Calculated properties

At the r²SCAN level, WMoN2 (space group P-3m1) (at 16 GPa) shows a density of states within about 0.2 eV of the Fermi energy of 0.404 states/eV per atom and an average vF of 7.955 10⁵ m/s.